the aqueous cleavage of the Si-N bond of Si(NH2)2(OH)-N(SiH3)2 (a cluster model of silicon nitride) by HO2⁻ (keeping its O-O bond), 3 further explicit waters, etchant at 1 mol/L, associative path by LC-ωPBE-D3(BJ)/SMD//B3LYP-D4 (remark: this method missed its lab check) -> Gibbs energy change ΔG for forming the prereaction complex from the separated reactants at 25 °C 0.5 kJ/mol, Gibbs free energy change at 25 °C from the separated reactants to transition state 1 (Si-O bond-forming step) 49.9 kJ/mol, free-energy difference at 25 °C (first intermediate, an adduct, minus separated reactants) 4.5 kJ/mol, free energy of intermediate 2 (an adduct) with respect to the isolated reactants at 25 °C 52.9 kJ/mol, ΔG‡ for Si-N bond cleavage via TS3 measured from the separated reactants at 25 °C 58.0 kJ/mol, free energy of the product complex with respect to the isolated reactants at 25 °C -21.3 kJ/mol
gallium mononitride, complex formed by the H interstitial and an O dopant on a N site, spin state with total moment 1 μB for defect charge +1 and 0 μB for defect charge 0, metastable form of the defect at charge +1 by DFT-r2SCAN (remark: one charge is never the lowest (negative U); the pair isn't bound at some charges; such values missed their lab check) -> reorganisation energy λ for q = +1, starting at the q = 0 equilibrium geometry 0.73 eV, electron–phonon coupling strength (Huang–Rhys factor) in charge state +1, from the geometry of charge state 0 19, effective vibrational quantum ħΩ at charge +1 along the generalized coordinate Q between charge states +1 and 0 34 meV, reorganisation energy λ for q = 0, starting at the q = +1 equilibrium geometry 1.07 eV, electron–phonon coupling strength (Huang–Rhys factor) in charge state 0, from the geometry of charge state +1 22, effective vibrational quantum ħΩ at charge 0 along the generalized coordinate Q between charge states +1 and 0 45 meV
aluminium nitride, complex formed by the Al vacancy and a Hf dopant on an Al site, charge 0, spin 1, about Cs symmetry, nucleus: Al with 4 N at 1.87 to 1.89 Å, 1.87 Å from the atom with the most spin, mean of 2 alike, the lower in isotropic coupling's size of 2 such by DD-PBE0 on HSE06 geometries (remark: the isotropic part lacks core polarization) -> ²⁷Al Fermi contact coupling A_iso -14.5 MHz, b(²⁷Al) = (A_∥ − A_iso)/2 0.60 MHz
CoCp2 adsorbed on Ge(100)-(2×1), with one Cl on each dimer atom, coverage 0.78 per nm², intact by r2SCAN+rVV10 (remark: the gap nearly closes, so it's sensitive to the cell and method) -> total Bader charge summed over the adsorbate atoms, net of nuclear charge 0.62 e, adsorbate-induced shift of the vacuum level -2.34 eV, magnitude of the net Hirshfeld spin moment on the adsorbate 0.32 Bohr magnetons
Sn atom dissolved interstitially in amorphous Ta2N, largest interstitial voids as initial sites, relaxed, arithmetic mean over sites by RPBE on r2SCAN geometries (remark: the same calculation in r2SCAN missed its lab check; a learned potential made the glass; single hops understate the barrier to diffusion) -> smallest single-jump activation barrier 1.97 eV
Ru(0001) + 1/4 ML O (hcp hollows, 2×2), band of the umbrella of CH3 bonded to N (mixed with the antisymmetric deformation of CH3 bonded to N; one mode per cell) at the reacting site after the step SiMe3(NMe2) → SiMe3* + NMe2*, simulation cell of 1.0 nm² by rev-vdW-DF2 (remark: such values missed their lab check in r2SCAN+rVV10; the product may have lower forms) -> harmonic vibrational frequency 1377 cm-1
the gas-phase protolysis In(NH2)F2 + NH3 → In(NH2)2F + HF by r2SCAN-D4//ωB97X-D3(BJ) -> Δ_rH(298 K) 47.2 kJ/mol
antimonselite (diantimony triselenide), Cd dopant on a Sb site, 4c site, 6 Se neighbors, mean distance 2.95 Å, chemical potentials giving the lowest formation energy: Δμ(Cd) = -1.45 eV, Δμ(Sb) = -0.71 eV (elemental references) by r2SCAN+rVV10 with HSE06 band edges (remark: not checked against measurements) -> ΔE_f(q = +1) with the Fermi energy at the VBM 0.42 eV, ΔE_f(q = -1) with the Fermi energy at the VBM 1.04 eV, formation energy for E_F in the middle of the band gap 0.33 eV
O vacancy near the interface of amorphous Al2O3 on bixbyite In2O3(001), a-Al2O3 side, 0.0 Å from interface 2, local coordination 2 Al + 2 In by DFT-HSE06 (remark: one site in one model) -> total spin moment in charge state +2 0.00 Bohr magnetons, shortest Al–In separation across the vacancy, charge state +2 4.32 Å
fragmentation of adsorbed Mo(CO)6 into Mo(CO)5 and CO adspecies on Si-terminated Mo5Si3(110) by rev-vdW-DF2 -> breaking Mo-C bond distance at the TS 2.23 Å, TS imaginary mode frequency with a frozen slab (absolute value) 154 cm-1, q_Bader(ads) at the TS -0.87 e, zero-point energy contribution to the forward activation barrier -0.06 eV
Si52N56H16 supercell representing Si-rich amorphous SiN:H with 13 at% H, one NH3 molecule, min.-energy site, 1 cell, d(center–nearest atom) = 1.14 Å in pristine glass, min. contact d(H···N) = 1.72 Å by rev-vdW-DF2 on r2SCAN+rVV10 geometries (remark: not checked against measurements; the glass is a bond-switching model; bonds of the glass change; for the intact gas, which may also react with the glass) -> insertion energy (from the gas phase, negative when bound) 1.87 eV
germanium-doped Hf0.25Zr0.75O2 in the polar Pca2_1 phase, Ge on 3.12% of cation sites, zero stress, single Zr24Hf7GeO64 SQS, homogeneous polarization switching via Pbcm, O ions crossing the cation planes by r2SCAN+rVV10 (remark: not checked against measurements) -> ferroelectric switching barrier 142.3 meV per formula unit, end-point energy difference of the switching path (final minus initial) at fixed dopant arrangement -0.1 meV per formula unit, P_s along c (ΔP/2) 71.5 μC/cm2
interstitial Ga near the interface of amorphous Al2O3 on amorphous InGa3Zn2O8, 6.7 Å into the amorphous InGa3Zn2O8 from interface 1, bonded to 5 O at charge +3, Fermi level at the VBM of amorphous InGa3Zn2O8, against α-Ga by DFT-r2SCAN (remark: one site in one model; includes a wider rearrangement of the stack; the defect moves or rebonds away from this site; not converged with the cell's size; not checked against measurements) -> E^f (q = +3) -5.77 eV
reaction SiH3Cl* → SiH3* + Cl* on Ni-terminated δ-Ni2Si(100) (axes b < a < c) precovered with 2.9 CH2CHCH2 per nm², A = 1.05 nm² by RPBE//rev-vdW-DF2 (remark: the layer rearranges into a higher form than its reference, and a lower one may exist; the barrier may be too high, as the path starts above the reactants' lowest state; the barrier may be too low, as DFT didn't follow the whole path) -> activation barrier relative to the adsorbed reactant 1.18 eV, reverse barrier referenced to the products adsorbed separately 1.21 eV
bixbyite In2O3 [Ia-3], Ga on In's site, in its lowest form at each charge by DD-r2SCAN (remark: the supercell may bias an open shell's anisotropy; not checked against measurements) -> minimum eigenvalue of the elastic dipole tensor P(q = +1), electron chemical potential at the VBM (positive for a defect that expands the host) -8.8 eV, middle eigenvalue of the elastic dipole tensor, charge state +1, E_F at the valence band maximum (positive for lattice expansion) -7.2 eV, maximum principal elastic dipole, charge +1, E_F − E_VBM = 0 (positive for expansion) -4.7 eV
wurtzite BeO [P63mc], vacancy of Be, net spin 3 μB at charge +1 and 2 μB at charge 0 by HISS (remark: such values missed their lab check) -> photon energy of vertical emission on electron capture at charge +1, if radiative 7.88 eV, vertical photoionization energy for electron emission from charge state 0 10.43 eV, vertical optical emission energy, defect to valence band, charge 0 before capture 0.41 eV, vertical photoionization energy for hole emission from charge state +1 2.97 eV
interstitial O near the interface of amorphous HfO2 on amorphous InGaZn4O7, 1.6 Å into the amorphous HfO2 from interface 2, bonded to 1 O at charge +2, bonded to 1 Hf + 1 In + 2 Zn at charge -2 by DFT-HSE06 (remark: one site in one model; the glass itself may hold the carrier; its depth differs with its charge; this method missed its lab check; includes rebonding) -> vertical trap level E_T − E_V(a-InGaZn4O7) for charge +2 → +1 2.94 eV, relaxation energy after the vertical transition from charge +2 to +1 1.99 eV, mass-weighted distortion ΔQ (+2/+1) 6.7 amu^½ Å
LaF3(0001), ligand transfer F* + SiFCl3 → Cl* + SiF2Cl2, which hands Cl to a top La atom (originally bonded to 9 F), cell area 1.33 nm² by transition-state theory on r2SCAN+rVV10 (remark: this method missed its lab check on barriers; a lower path may exist; other bonds change too) -> log10 of the rate per empty site in s⁻¹ for gas-phase reactant at 1 Torr crossing the barrier at 150 °C 3.5, log10 of the rate per empty site in s⁻¹ for gas-phase reactant at 1 Torr crossing the barrier at 250 °C 2.9, log10 of the rate per empty site in s⁻¹ for gas-phase reactant at 1 Torr crossing the barrier at 350 °C 2.6, log10 of the first-order rate constant in s⁻¹ for reaction of the adsorbed reactant at 150 °C 7.3, log10 of the first-order rate constant in s⁻¹ for reaction of the adsorbed reactant at 250 °C 8.3, log10 of the first-order rate constant in s⁻¹ for reaction of the adsorbed reactant at 350 °C 9.0
an extra N atom in amorphous W2C, mean over cells by DFT-r2SCAN (remark: not checked against measurements; a most stable site has a host atom moved to another place, and a lower one may have been missed; the chain of hops may not join up in DFT; a learned potential made the glass) -> zero-point correction to the activation energy of diffusion -0.03 eV
W2C [P-31m], interstitial Cd by optB86b-vdW on r2SCAN geometries (remark: not checked against measurements) -> solution energy of Cd relative to bulk Cd 6.87 eV
Mg and W co-doped wurtzite GaN (6.25% and 2.08% of cation sites, respectively), zero stress, single Ga44Mg3WN48 SQS, lowest-energy unconstrained switching path found, 48 f.u. reversed by HSE06 on r2SCAN+rVV10 geometries -> theoretical bandgap energy (at the transition state) 2.66 eV
a-In–Ga–Zn–O with cation ratio In:Ga:Zn = 1:1:4, O atom (bonded to 1 Ga and 2 Zn; 2.54 Å from the defect) at an O vacancy with one H 3.6 Å away (charge -1; as H on metal; the missing O was bonded to 2 In and 2 Zn; the metals nearest to the vacant site are In at 1.8 Å, In at 2.1 Å, Zn at 2.3 Å, Zn at 2.4 Å and In at 3.5 Å) by DFT-r2SCAN (remark: such values missed their lab check; a learned potential made the glass; it may ionize in a larger cell; metals trap two of the electrons, and in HSE06 such forms are almost never as stable as charge +1) -> electric quadrupole coupling constant C_Q of the O-17 nucleus 4.85 MHz, η (EFG) 0.09
Si–N bond-breaking reaction between OH⁻ and a cluster mimicking silicon nitride (Si(OH)3-NH2) under aqueous conditions, 2 extra explicit H2O, [etchant] = 1 M, associative pathway by r2SCAN-D4/SMD//B3LYP-D4 (remark: this method missed its lab check) -> Gibbs energy change ΔG for forming the prereaction complex from the separated reactants at 25 °C -11.4 kJ/mol, Gibbs free energy change at 25 °C from the separated reactants to transition state 1 (Si-O bond-forming step) 34.7 kJ/mol, free-energy difference at 25 °C (first intermediate, an adduct, minus separated reactants) 7.7 kJ/mol, ΔG of TS2 vs. separated reactants (H transfer, 25 °C) 13.3 kJ/mol, free energy of intermediate 2 (an adduct) with respect to the isolated reactants at 25 °C -6.5 kJ/mol, Gibbs energy ΔG of transition state 3 (hydrogen transfer step) with respect to infinitely separated reactants at 25 °C -6.9 kJ/mol
isolated neutral Ta–Pb diatomic system, b = 0 trajectory on the lowest electronic state found, as a function of relative translational energy by scalar-relativistic CCSD(T) (remark: not checked against measurements) -> distance of closest approach at 300 eV 1.030 Å
ordered Hf0.5Zr0.5O2 [Pc], complex formed by a Si dopant on a Hf site and a Si dopant on a Hf site, polar orthorhombic phase, Hf and Zr in alternate (001) planes, charge -1, spin 1/2, about C1 symmetry, nucleus: O with 2 Zr at 2.09 to 2.31 Å and 2 Hf at 2.18 to 2.27 Å, 3.91 Å from the atom with the most spin by r2SCAN on HSE06 geometries (remark: this charge is never the stable one; in a test radical the isotropic part was over 25% off the all-electron value) -> a_iso(¹⁷O) -6.00 MHz, axial component of the ¹⁷O hyperfine tensor, (A∥ − A_iso)/2 -1.61 MHz
surface Rh(CH2CHCH2)(CO) splitting into Rh(CO) and CH2CHCH2, all adsorbed, on Al/Rh-terminated RhAl(110) precovered with 4.9 AlCl per nm², A = 1.01 nm² by harmonic transition-state theory on r2SCAN+rVV10//rev-vdW-DF2 (remark: the same calculation in rev-vdW-DF2 missed its lab check on clean surfaces' barriers; an adsorbed state may be short-lived) -> log10(k_1/s⁻¹), forward step, T = 200 °C 7.6, log10(k_1/s⁻¹), forward step, T = 300 °C 8.6, log10(k_1/s⁻¹), forward step, T = 400 °C 9.3
an extra Ir atom in hydrogenated amorphous silicon carbonitride (SiCN:H) with 21% H, charge +2, mean over cells' lowest sites by DFT-r2SCAN (remark: the glass is a bond-switching model; the guest binds to a flaw of the glass in some cells; an electronic state is unsure) -> net atomic charge of Ir from Bader analysis -0.80 e, net spin moment 1 Bohr magnetons
aqueous Si(OH)3-OSiH3 + H3PO4 reaction (Si–O cleavage, SiO2 cluster model), 1 M etchant, no further explicit water, associative path by DLPNO-CCSD(T)/CBS//B3LYP-D4 plus ωB97M-V/SMD solvation (remark: this method missed its lab check) -> free energy of activation ΔG_act (25 °C, max. rise from reactants or any prior minimum) 85.0 kJ/mol, lg(k/s⁻¹) per bond from Eyring theory at 25 °C and c(etchant) = 1 mol/L -2.1
F-terminated m-HfO2(-111) (18.3 F nm⁻²), surface F atom (bonded to Hf; 0.5 Å below the adsorbate-free surface's top heavy atom) beside intact adsorbed W(CO)6, adsorbate coverage of 0.76 per nm² by r2SCAN ΔSCF on r2SCAN+rVV10 geometries (remark: its lab check passed, but had no case like this; the surface is metastable, as it has a lower form; a bond of the surface opens) -> F 1s BE (vs. E_vac of the adsorbate-free surface, one-point calibration to experiment) 691.08 eV
AlClF2 adsorbed on RuAl(110) exposing both Al and Ru atoms by RPBE//rev-vdW-DF2 (remark: the same calculation in rev-vdW-DF2 missed its lab check on binding energies; some starts fell apart, so it may be short-lived) -> adsorption free energy in the harmonic approximation at 200 °C and 10 Pa 0.12 eV, adsorption free energy in the harmonic approximation at 300 °C and 10 Pa 0.37 eV, adsorption free energy in the harmonic approximation at 400 °C and 10 Pa 0.63 eV
otherwise clean InAs(001)-β2(2×4), reaction Cl* + H* → HCl(g) (recombinative desorption) at a threefold atom at the trench's edge and the dimer atom that it bears (In-Cl and As-H), 2.96 nm² cell by transition-state theory on rev-vdW-DF2//r2SCAN+rVV10 (remark: r2SCAN+rVV10 missed its lab check on barriers; the products lie above the transition state) -> log k (base 10, s⁻¹), 400 °C 6.4, log k (base 10, s⁻¹), 550 °C 7.6, log k (base 10, s⁻¹), 700 °C 8.4
rutile TiO2 with 2 Zn for Ti and 4 Ta for Ti in 12 formula units, lowest arrangement found, stress-free, space group Cmmm, the ideal rutile cell's axes a ≤ b, single domain at 0 K and fixed strain by DFT-PBEsol (remark: the same calculation in r2SCAN+rVV10 missed its lab check; undoped rutile TiO2 comes out much too soft) -> minimum eigenvalue of the total (electronic + ionic) dielectric tensor 108, intermediate principal component of the diagonalized static dielectric tensor 184, largest principal component of the total (electronic + ionic) static dielectric tensor 195